Simulation summary

At the HSE06 level, Au<sub>7</sub>Cu (space group Fm-3m, No. 225) (remark: doubtful: it includes the strain energy of another functional's geometry) shows a formation energy per atom of 0.0 eV atom⁻¹.